Computed values

4H-SiC, Ni at the Si position, 4H polytype, charge 0, spin 1, on the hexagonal site of Si, about Cs symmetry, nucleus: C with 3 Si at 1.86 Å and 1 Ni at 1.97 Å, 1.97 Å from the atom with the most spin
functional: HSE06
¹³C Fermi contact term a: 32.7 MHz
b(¹³C) (where A∥ = a + 2b): 10.3 MHz
spin-up minus spin-down electron count in the atom's Voronoi cell: 0.224 electrons
site-projected net spin of s character (PAW sphere): 0.012 electrons
atomic p spin population ρ$_{p}$ (PAW sphere): 0.110 electrons

disordered RuO$_{2}$ adlayer on Ru(0001) with surface OH coverage of 3.8 per nm² (model of native RuOx on Ru), full inhibitor layer of (dimethylamino)trimethylsilane (bound by SiMe3(NMe2) + H* → SiC3H9* + C2H7N), lateral cell area 1.57 nm², 2.5 molecules per square nanometre
functional: r2SCAN+rVV10
remark: one patch of a glass that a learned potential made
Φ: 4.93 eV

reaction Ir(EtCp)(chd)* + O* → Ir(chd)* + cyclo[C(CH2CH3)(O)CHCHCHCH]* on Ir(111), chd: 1,3-cyclohexadiene
functional: optB88-vdW//rev-vdW-DF2
remark: the same calculation in rev-vdW-DF2 missed its lab check; the path may rise further; only an estimate, as no saddle converged
ΔE‡ from the separately adsorbed reactants: 1.06 eV

an isolated pair of neutral Ca and Os atoms, lowest electronic state found, head-on collision, by centre-of-mass energy
functional: scalar-relativistic MP2
remark: not checked against measurements
apsis of the collision at 300 eV: 0.844 angstrom

gaseous Y(iPr-fmd)2, name: bis(N,N'-diisopropylformamidinato)yttrium
functional: ωB97X-D3(BJ)
ZPE: 11.816 eV

intermetallic Al$_{8}$Mo$_{3}$ (C2/m, monoclinic)
functional: RPBE
remark: not checked against measurements; it has a gap in HSE06, so may be no metal
EPC constant λ: 0.0668
a-axis (xx) transport e-ph coupling constant λ$_{tr}$: 0.0571
yy component of the transport electron-phonon coupling constant λ$_{tr}$ (along b): 0.0546
λ$_{tr}$,zz: 0.0545
logarithmic mean phonon energy, ω$_{log}$: 27.2 meV

interstitial O$_{2}$ molecule in amorphous In-Ga-Zn oxide (In:Ga:Zn = 1:2:1), E$_{F}$ = E$_{C}$, O$_{2}$ gas reference
functional: r2SCAN
remark: a learned potential made the glass; not checked against measurements, and a related check on crystals missed; without dispersion
SD of E$_{f}$ over sites next to voids (q = 0): 0.35 eV
SD of E$_{f}$ over sites next to voids (q = -1): 0.37 eV
SD of E$_{f}$ over sites next to voids (q = -2): 0.41 eV

Si-I, Rh substitutional, charge 0, spin 1/2, about C3v symmetry, nucleus: Si with 4 Si at 2.35 to 2.36 Å, 5.88 Å from the atom with the most spin, mean of 3 alike
functional: HSE06
remark: sensitive to the k-mesh
spin-up minus spin-down electron count in the atom's Voronoi cell: 0.010 electrons
site-projected net spin of s character (PAW sphere): 0.001 electrons
atomic p spin population ρ$_{p}$ (PAW sphere): 0.004 electrons

gaseous Al(iBu)2, name: diisobutylaluminium
functional: ωB97M-V//ωB97X-D3(BJ)
cation relaxation energy (E$_{relaxed}$ − E$_{neutral}$ geometry): -1.08 eV
energy change of the anion on relaxation from the neutral geometry: -0.38 eV

the gas-phase reaction GeH3(iBu) → GeH4 + Me2C=CH2
functional: CCSD(T)//PBE0-D3(BJ)
remark: not checked against measurements
298 K reaction enthalpy: 90.4 kJ mol⁻¹

perovskite BaTiO3 with 7 Zr for Ti in 8 formula units, one quasi-random cell, stress-free, space group R-3, pseudocubic axes a ≤ b ≤ c, single domain at 0 K and fixed strain
functional: LDA
remark: the same calculation in r2SCAN+rVV10 missed its lab check; a very soft mode makes the permittivity uncertain along one axis; functionals disagree on whether it's polar
isotropic average of the static dielectric tensor: 256
static dielectric tensor component ε$_{aa}$: 256
static dielectric tensor component ε$_{bb}$: 256
static dielectric tensor component ε$_{cc}$: 256

InGaZnO$_{4}$ in a low-density amorphous state at 5.24 g/cm³, Zn atom (neighbours O at 1.96, 1.99, 2.03 and 2.05 Å; nearest metal In at 3.16 Å; 2.34 Å from the defect) at an O vacancy (charge +2; the missing O was bonded to 2 In and 2 Zn; nearest metals Zn at 2.3 Å, In at 2.5 Å, Zn at 3.1 Å, Ga at 3.3 Å and In at 3.3 Å)
functional: r2SCAN
remark: such values missed their lab check; a learned potential made the glass
⁶⁷Zn quadrupolar coupling constant C_Q: 50.3 MHz
electric-field-gradient (EFG) asymmetry η: 0.03